compound  symmetry  system  theory  remark  result
TiAl  P4/mmm  free-standing 3.01 nm thick (111) film, indices relative to the 4-atom cell, 13 layers, T = 300 K, current direction [1-10], partitioned by projection onto atomic spheres  r2SCAN  magnetic here, unlike the bulk, perhaps spuriously; functionals differ widely on its moments  proportion of the total ballistic conductance G_bal on the Al and Ti atoms of plane 7 from the top 8.7 %
aqueous ligand substitution [Pt(OH)4(H2O)2] + C3H4N2 → [Pt(C3H4N2)(OH)4(H2O)] + H2O  -  ligand, in any protonation state: imidazole  ωB97M-V/SMD//B3LYP-D4 with no outer waters  not checked against measurements, and ωB97M-V/SMD's mean absolute error on binding constants is 9.3 log units  log10 equilibrium constant (25 °C) 11.6; ΔrG⦵(25 °C) -66.1 kJ mol⁻¹
a-In-Zn-O (cation ratio In:Zn = 5:1)  -  Zn atom (bonded to 5 O; 2.66 Å from the defect) at interstitial H (charge +1; as a hydroxyl; nearest metals Zn at 2.4 Å, In at 2.6 Å, Zn at 2.7 Å, In at 2.7 Å and In at 2.8 Å)  HSE06 on r2SCAN geometries  such values missed their lab check; a learned potential made the glass  nuclear quadrupole coupling constant C_Q of ⁶⁷Zn -13.5 MHz
diamond-cubic Ge  Fd-3m  interstitial Ti, at the measured lattice, charge +1, spin 3/2, about Td symmetry, nucleus: Ge with 4 Ge at 2.44 to 2.52 Å and 1 Ti at 2.88 Å, 2.88 Å from the atom with the most spin, mean of 6 alike  HSE06  -  net spin within the atom's Voronoi cell 0.099 electrons; p-orbital spin population in the atom's PAW sphere 0.037 electrons; Nd↑ − Nd↓ in the atom's PAW sphere 0.002 electrons
V2AlC  P63/mmc  B migration by the interstitial mechanism  PBEsol on rescaled r2SCAN geometries  not checked against measurements  diffusion barrier in the (001) plane without zero-point correction 0.79 eV; diffusion barrier in the (001) plane with r2SCAN zero-point correction 0.77 eV
AlClI3(ads) → AlClI2(ads) + I(ads) on Al/Cu-terminated η2-CuAl(001) in the b < c < a axis setting  -  -  r2SCAN+rVV10//rev-vdW-DF2  the same calculation in rev-vdW-DF2 missed its lab check  forward barrier Ea,fwd, referenced to the adsorbed reactant 0.01 eV
4H-SiC (P63mc) with Mn on 6.25% of the C sites (3.0×10²¹ cm⁻³)  -  periodic array of neutral dopants, site beside 4 Si (hexagonal), at the undoped r2SCAN lattice, site symmetry m, no spin-orbit coupling  TASK on r2SCAN geometries  not checked against measurements; another form is close in energy, and other methods may prefer it  computed first moment of the majority-spin Mn d-derived in-gap band, measured from the VBM 0.61 eV; computed low-energy edge of the majority-spin manganese d level in the forbidden gap, referenced to the valence band top -1.06 eV; computed top of the majority-spin Mn d level in the gap above the valence band edge 1.51 eV; occupation of the majority-spin Mn d level in the band gap 100 %; Mn-projected weight of the spin-majority Mn d gap state 70 %
a-In–Ga–Zn–O with cation ratio In:Ga:Zn = 1:3:2  -  O atom (bonded to 1 In and 2 Ga; 3.35 Å from the defect) at an O vacancy (charge 0; the missing O was bonded to 2 In and 2 Zn; nearest metals Zn at 1.4 Å, In at 1.8 Å, Zn at 2.3 Å, In at 3.1 Å and Zn at 3.2 Å)  r2SCAN  such values missed their lab check; a learned potential made the glass  nuclear quadrupole coupling constant C_Q of ¹⁷O -2.46 MHz; electric-field-gradient (EFG) asymmetry η 0.79